When TiNb2AlC2 (P6_3/mmc) is calculated with MACE-MPA-0 (machine-learned potential), the min. optical phonon freq. at Γ (imag. as negative) is 68.56 cm-1.
We ran DFT-PBEsol on Pu2O2S (P-3m1) (+2.4% uniaxial strain along [0001], other dimensions held) and found that its min. optical phonon freq. at Γ (imag. as negative) is 77.37 cm-1.
When CO2 (P42/mnm) (at 2 GPa) is calculated with DFT (LDA), the min. optical phonon freq. at Γ (imag. as negative) is 154.3 cm-1.
We ran PET-OMAD-S (machine-learned potential) on Hf2Ta7C6 (P1) and found that its min. optical phonon freq. at Γ (imag. as negative) is 91.21 cm-1.